DFT results

| crystal | symmetry | system | functional | remark | result | experiment |
|---|---|---|---|---|---|---|
| PtNi3Si4 | Pm | -0.75% biaxial strain in the (001) plane | GFN1-xTB (tight binding) | doubtful: it relaxed to a cell whose proportions differ from the given one's by over 8% | strain energy 0.577 meV/atom; mean in-plane stress σ∥ (positive = tensile) -0.749 GPa | - |
| ZrGe₂N₄ | R3m, no. 160 | +3% uniaxial deformation along [0001] | GGA-PBEsol | doubtful | hole effective mass (harmonic mean over directions) 0.373 m_0 | - |
| tetragonal chalcocite (Cu₂S) | - | +0.5% uniaxial deformation along [110] | PET-OMat-S (machine-learned potential) | - | lowest zone-center optical phonon frequency (negative if imaginary) 48.16 cm-1 | - |
| Nb₈As₃P₅ | Cm, no. 8 | ε_biax = +3% in the (001) plane | r2SCAN meta-GGA | - | longest Nb bond length in the first coordination shell 2.668 Å; εzz (z normal to the (001) plane) -2.290 % | - |
| ScTaO₄ | P4̄m2, no. 115 | - | GGA-PBE | doubtful: it includes the strain energy of another functional's geometry | formation energy per atom -3.20 eV/atom | - |
| rhombohedral BaTiO₃ | - | ε_biax = -0.8% in the (101̄0) plane | GGA-PBE | - | conduction-band effective mass 1.13 m_0 | BaTiO3 (P4mm): electron mass 6.5 m_e (n-type) |
| SnGe₂SiO₈ | Cmm2, no. 35 | - | PET-MAD-S 1.6 (machine-learned potential) | without LO-TO splitting | highest Γ-point phonon frequency 862 cm-1 | - |
| Pd3Ru | Pm-3m | - | SevenNet-l3i5 (machine-learned potential) | - | lowest zone-center optical phonon frequency (negative if imaginary) 110.3 cm-1 | - |
| Nb₃V₂N₅ | I4/mmm, no. 139 | ε_biax = -1% in the (001) plane | GGA-PBEsol | - | near-Fermi-level density of states (DOS, window half-width ≈ 0.2 eV) 0.656 states/eV per atom; degree of spin polarisation around EF 19.19 %; largest single-site spin moment (m_max) 0.734 μ_B; strain energy 4.416 meV/atom; mean in-plane stress σ∥ (positive = tensile) -7.199 GPa | - |
| Cd₃Zn₃Se₂Te₄ | P3m1, no. 156 | +2% uniaxial deformation along [11̄00] | SevenNet-0 (machine-learned potential) | - | strain energy 1.390 meV/atom; uniaxial tensile stress (negative in compression) 0.734 GPa | - |
| VFeNiSi | I4̄m2, no. 119 | pressure: 8 GPa | PET-OMat-S (machine-learned potential) | - | cell volume per atom 11.0 Å³ per atom | - |
| YScTaNbO8 | P2 | - | GGA-PBEsol | - | conduction-band effective mass 2.14 m_0 | - |